crystal; space group; system; theory; remark; result
CdZnS2; P-4m2, tetragonal; n-type conduction; r2SCAN with spin–orbit coupling; -; "Seebeck coefficient at 300 K (doping 1e+18 per cm³) -273 μV/K; Seebeck coefficient at 300 K (doping 1e+19 per cm³) -107 μV/K; Seebeck coefficient at 300 K (doping 1e+20 per cm³) -28 μV/K"
Mg2In2Te5; P-3m1; -; r2SCAN and r2SCAN+rVV10; -; static permittivity 15.1
tetragonal TmAgTe2; -; n-type conduction; r2SCAN with spin–orbit coupling; The undoped crystal's own electrons and holes change the coefficient by 10 μV/K or more up to 10¹⁸ per cm³ at 900 K, and the second set's often at heavier doping and lower temperature too. Those values hang on the gap, and on giving electrons and holes the same relaxation time. r2SCAN usually makes a gap too narrow. In the DFT code and without spin-orbit coupling, HSE06 gives these bands a gap of 1.40 eV; "Seebeck coefficient at 300 K (doping 1e+18 per cm³) -493 μV/K; Seebeck coefficient at 300 K (doping 1e+19 per cm³) -301 μV/K; Seebeck coefficient at 300 K (doping 1e+20 per cm³) -139 μV/K; Seebeck coefficient at 300 K (doping 1e+21 per cm³) -45 μV/K"
BaRhF5; P212121, orthorhombic; -; r2SCAN; -; "rms displacement at 298 K (Ba, a) 0.104 Å; rms displacement at 298 K (Ba, b) 0.100 Å; rms displacement at 298 K (Ba, c) 0.096 Å; rms displacement at 298 K (Rh, a) 0.085 Å; rms displacement at 298 K (Rh, b) 0.083 Å; rms displacement at 298 K (Rh, c) 0.078 Å"